Computed values

Zn<sub>2</sub>IrGe, (0001) surface slab, roughly 8 angstroms thick, using the ordered phase's crystallographic axes, outermost zinc atoms replaced by copper by DFT-HSE06 → work function 4.45 eV
ordered Ba<sub>0.5</sub>Sr<sub>1.5</sub>Zn(110) surface (C2/m, no. 12), 4.3-Å-thick slab by HSEsol → work function 2.37 eV
Sn<sub>2</sub>Ni(100) surface (Pnma, no. 62), 10.1-Å-thick slab by r²SCAN+rVV10 → work function 4.40 eV
HfAu2Al (P63/mmc), (10-10) surface, 3.8 Å film by DFT-PBEsol → work function 4.16 eV
PtIrBa<sub>6</sub>(11-20) surface (R-3, no. 148), 11.4-Å-thick slab by r²SCAN+SOC → work function 2.18 eV
GaSb(0001) surface (R-3m, no. 166), 14.2-Å-thick slab by DFT-PBEsol → work function 4.88 eV [expt.: GaSb (zincblende, F-43m): work function 4.76 eV]
ZnCu<sub>2</sub>Au(110) surface (Pmm2, no. 25), 4.3-Å-thick slab by HSE12s (remark: doubtful) → work function 4.53 eV
GaTi<sub>2</sub>N, (11-20) surface slab, roughly 9 angstroms thick, using the ordered phase's crystallographic axes, outermost titanium atoms replaced by iron by DFT-PBEsol → work function 4.43 eV
Ga<sub>2</sub>Ag<sub>2</sub>Mg<sub>2</sub>Ba(10-11) surface (R-3m, no. 166), 3.9-Å-thick slab by DFT-HSE06 → work function 3.56 eV
V<sub>2</sub>Te<sub>3</sub> (C2/m, no. 12), 2D sheet, 2-layer stack by HSE06+D3(BJ) → work function 4.70 eV
Ca5Zn4Ga (P4/mmm), (101) surface, 10.6 Å film by DFT-r2SCAN → work function 3.07 eV
Ni<sub>2</sub>ZrMg(110) surface (Fm-3m, no. 225), 6.6-Å-thick slab by DFT (LDA) → work function 4.12 eV
GaMo<sub>2</sub>C MAX phase(10-10) surface, 5.3-Å-thick slab by DFT-PBEsol → work function 4.55 eV
Zn<sub>2</sub>Mo<sub>3</sub>N(001) surface (P4<sub>1</sub>32, no. 213), 6.7-Å-thick slab by vdW-DF-C09 → work function 4.05 eV
YRh2Sn (I4/mmm), (100) surface, 4.5 Å film by DFT-PBEsol → work function 3.56 eV
AgYMg<sub>2</sub>, (110) surface slab, thickness ~7 Å, In replacing the outermost Mg atoms by DFT-r2SCAN → work function 3.81 eV
AuSb(110) surface (Fm-3m, no. 225), 4.0-Å-thick slab by HSE12s → work function 4.35 eV
PtFeSc<sub>2</sub>, (110) surface slab, thickness ~11 Å, Ru replacing the outermost Fe atoms by DFT-HSE06 → work function 4.01 eV
Pt<sub>3</sub>RhNb(001) surface (Cmcm, no. 63), 5.8-Å-thick slab by DFT-r2SCAN → work function 4.91 eV
CrHf<sub>2</sub>N<sub>3</sub>(010) surface (Immm, no. 71), 8.9-Å-thick slab by DFT-r2SCAN → work function 2.38 eV
Co3PtPd2 (C2/m), (100) surface, 16.4 Å film by r²SCAN+rVV10 → work function 4.68 eV
Sn<sub>2</sub>VSe<sub>6</sub> (R-3, no. 148), 2D sheet, 1 ML by DFT (LDA) (remark: doubtful) → work function 5.97 eV
CuRh<sub>2</sub>Mo(100) surface (I4/mmm, no. 139), 3.8-Å-thick slab by DFT-r2SCAN → work function 5.00 eV
LaAuInGa2 (Imm2), (100) surface, 6.5 Å film by DFT-r2SCAN → work function 3.93 eV